Simulation summary

Calculations on the initial uptake of tricarbonyl(trimethylenemethane)ruthenium after the inhibitor (dimethylamino)trimethylsilane (100 Pa; a full layer wherever it stays) on non-crystalline WO₃ bearing 4.1 surface OH per nm² to mimic the native oxide of W metal in comparison with non-crystalline SiO₂ bearing 4.1 surface OH per nm² (precursor at 10 Pa) with transition-state theory on ωB97M-V//r2SCAN+rVV10 (no better than guessing on published processes) (remark: r2SCAN+rVV10 missed its lab check on sticking probabilities; first steps on ideal surfaces, not a film's selectivity; one patch of a glass that a learned potential made; the limits are for a further step that takes 1 s or no time; the reference surface relaxed to a lower form; the slab has a lower form; this approach missed its lab check on selectivity; uptake on SiO2 is rough; uptake on oxidised W is rough) yield a lower limit of log10 of the uptake rate on oxidised W over that on SiO2 (150 °C) of -11.1, a lower limit of log10 of the uptake rate on oxidised W over that on SiO2 (250 °C) of -11.3, a upper limit of log10 of the uptake rate on oxidised W over that on SiO2 (150 °C) of 2.1 and a upper limit of log10 of the uptake rate on oxidised W over that on SiO2 (250 °C) of 1.9.